Compound & Symmetry & System & Theory & Remark & Result \\
\hline
Cd5Zn2S6Se & R3m & neutral Cd vacancy (site 2 of 5), 42-atom cell, from the pure elements & r2SCAN & - & formation energy 4.51 eV \\
(10$\bar{1}$1) GaSiO$_3$ surface & #162 & slab thickness = 10.1 Å & MS-B86bl & - & ionization energy 6.82 eV \\
U-Os compound UOs$_2$ & #194 & (10$\bar{1}$0) surface, slab thickness = 4.7 Å & PBEsol & - & E$_{vac}$ − E$_F$ 3.82 eV \\
Ba$_8$Au$_2$P (barium gold phosphide) & #12 & (010) surface, slab thickness = 9.9 Å & r2SCAN & - & E$_{vac}$ − E$_F$ 2.18 eV \\
Zr3Nb2N5 & C2/m & neutral H interstitial, 30-atom cell & r2SCAN & - & average DOS within approximately ±0.4 eV of the Fermi level 0.288 states/eV per atom \\
SrPdP (strontium palladium phosphide) & #187 & (11$\bar{2}$0) surface, slab thickness = 10.2 Å & r²SCAN+D3(BJ)-ATM+SOC & - & E$_{vac}$ − E$_F$ 3.52 eV \\
Ni-Ag-Cu-Al compound NiAg$_2$Cu$_2$Al$_5$ & #8 & - & HSE06 & - & V/N 15.1 Å^3/atom \\
Ti-Nb-Mo compound TiNbMo$_2$ & #225 & neutral V$_{Mo}$ defect, 32-atom cell, chemical potentials of the pure elements & PET-OMAD-S (machine-learned potential) & - & formation energy 2.20 eV \\
CuSr$_2$O$_2$ClI & #107 & - & HISS & - & average DOS within approximately ±0.2 eV of the Fermi level 0.091 states/eV per atom \\
Zr$_2$Br$_3$Cl$_3$ & #189 & Se$_{Br}$ defect, site fraction 1/9 & HSE06+D3(BJ) & - & calculated occupied-unoccupied gap 0.000 eV \\
W-Ru-Zn compound WRu$_2$Zn & #225 & - & HSE12s & - & average DOS within approximately ±0.4 eV of the Fermi level 0.070 states/eV per atom \\
Ni$_5$AlSe$_2$ (nickel aluminum selenide) & #139 & - & HSE06+D3(BJ) & - & calculated E$_{gap}$ 0.00 eV \\
Mg-Sc-Rh-Ag compound Mg$_7$ScRh$_2$Ag$_6$ & #107 & - & r²SCAN+rVV10 & - & average DOS within approximately ±0.4 eV of the Fermi level 0.310 states/eV per atom; E$_{mix}$ (ref. Sc$_4$RhAg$_3$ and Mg$_4$RhAg$_3$, both P4/mmm) -28.59 meV per atom \\
Ag-Cu compound AgCu$_2$ & #139 & neutral V$_{Ag}$ defect, 27-atom supercell, Cu-rich conditions & r2SCAN & - & formation energy 1.02 eV \\
TaNi9Si2 & P4/mmm & neutral Ni vacancy (site 2 of 4), 48-atom cell, from the pure elements & r2SCAN & - & formation energy 1.55 eV \\
Ru-Co-Rh-Al compound Ru$_6$CoRhAl$_8$ & #65 & - & BEEF-vdW & - & calculated E$_{gap}$ 0.00 eV \\
Ta-Nb-W-Mo compound TaNb$_5$W$_4$Mo$_4$ & #38 & - & HSE06 & - & average DOS within approximately ±0.4 eV of the Fermi level 0.515 states/eV per atom; E$_{mix}$ (ref. Ta$_3$W$_2$Mo$_2$ and Nb$_3$W$_2$Mo$_2$, both Fmmm) 0.246 meV per atom \\
Mg-Pd-In compound MgPd$_3$In$_3$ & #166 & Ga$_{In}$ defect, site fraction 1/12 & r2SCAN & - & substitution energy 0.12 eV \\
In2S3 & R-3c & (10-10) surface, 7.6 Å film & r²SCAN+D4 & - & ionization energy 6.63 eV \\
Sr2ZnNAs & P21/m & (010) surface, 8.0 Å film & PBEsol & - & ionization energy 3.52 eV \\
Sc$_5$SbSe$_5$ & - & (100) film, thickness: approx. 12 Å, indexing: ordered cell, substitution: Bi for outermost Sc & vdW-DF2 & - & ionization energy 4.32 eV \\
TbPtP (terbium platinum phosphide) & #187 & - & PBEsol+SOC & - & net magnetic moment μ 1.98 μB per atom \\
VNi$_2$PO$_7$ & #8 & Pd$_{Ni}$ defect, site fraction 1/6 & r2SCAN & doubtful: a missing or small moment may come from starting with too little spin, or none & substitution energy 2.27 eV \\
Sc3TiIr4 & P4/mmm & - & PET-MAD-S 1.6 (machine-learned potential) & - & G$_{Hill}$ 63.80 GPa; E$_{Hill}$ 169.7 GPa; elastic stiffness coefficient c$_{11}$ 251.0 GPa; elastic stiffness coefficient c$_{12}$ 98.66 GPa; elastic stiffness coefficient c$_{13}$ 147.1 GPa; elastic stiffness coefficient c$_{33}$ 211.5 GPa \\
Fe-Pt-Pd-Ni compound Fe$_5$PtPdNi$_3$ & #38 & - & PBEsol & - & V/N 11.8 Å^3/atom \\
MgCu2O4 & I41/amd & neutral H interstitial, 28-atom cell & HSE06 & - & calculated occupied-unoccupied gap 0.793 eV; total spin magnetic moment of the cell 1 μB; largest local magnetic moment (spin contribution) 0.701 μB \\
HfSi$_2$ (hafnium silicide) & #15 & Ga$_{Hf}$ defect, site fraction 1/10 & PBEsol & - & average DOS within approximately ±0.4 eV of the Fermi level 0.259 states/eV per atom \\
TiNbC (titanium niobium carbide) & #166 & neutral V$_{Ti}$ defect, 24-site supercell & r2SCAN & - & average outward displacement of the defect's nearest neighbors 0.064 angstrom; maximum host-atom displacement 0.085 angstrom \\
Y-Fe-Sn compound Y$_6$FeSn$_2$ & #189 & (10$\bar{1}$0) surface, slab thickness = 20.9 Å & r2SCAN & doubtful: it includes the strain energy of another functional's geometry & surface energy γ 1.16 J m⁻² \\
BaSrRhO3 & C2/m & - & HSE12s & - & calculated E$_{gap}$ 0.00 eV \\
SrSn$_2$Te$_3$ (strontium tin telluride) & #164 & neutral O$_{i}$ defect, 24-site supercell & HSE06 & - & calculated largest spacing between adjacent energy levels near the Fermi level 0.906 eV; calculated occupied-unoccupied gap 0.906 eV \\
Ta-Co-Cu compound TaCo$_4$Cu & #216 & neutral V$_{Co}$ defect, 24-atom cell, chemical potentials of the pure elements & PBEsol & - & formation energy 1.44 eV \\